Calculated properties

| crystal | symmetry | method | shear modulus [GPa] | E [GPa] |
|---|---|---|---|---|
| DyYNi3P3O | #129 | r²SCAN | 64 | 166 |